Computed values

According to PET-MAD-S 1.6 (machine-learned potential), Ta3NbC4 (space group R-3m) has a shear modulus (Hill average) of 134.6 GPa, a Young's modulus (Hill average) of 341.1 GPa, an elastic constant C11 of 417.3 GPa, an elastic constant C12 of 130.3 GPa, an elastic constant C13 of 187.1 GPa and an elastic constant C33 of 354.7 GPa.
At the HSE06 level, SrTiO2Se (space group Pmm2) (at 2.5 GPa) shows a calculated band gap of 2.3 eV.
According to GFN1-xTB (tight binding), In6N5P (space group Cm) has a shear modulus (Hill average) of 23.19 GPa and a Young's modulus (Hill average) of 62.80 GPa.
At the PBE level, WVO4 (space group Cmmm) shows a lattice constant a of 6.644 Å, a lattice constant b of 6.854 Å, a lattice constant c of 2.862 Å, a density of 7.613 g/cm³ and a mean distance to the nearest neighbour of 1.967 Å.